Calculated properties

| Crystal | Case | Theory | Remark | Harmonic wavenumber [cm-1] |
|---|---|---|---|---|
| α-cristobalite SiO2(101) surface with 4.9 single silanol groups per nm² | gain peak (mostly the antisymmetric C-H stretch of CH3 bonded to C) in the infrared difference spectrum (after less before, reacting groups only, field normal to the surface, 20 cm-1 line width) of the step O-H* + Hf(OiPr)4 → O-Hf(OiPr)3* + iPrOH, computational cell 1.6 nm² in area | r2SCAN+rVV10 | such values missed their lab check in r2SCAN+rVV10; the product may have lower forms | 3098 |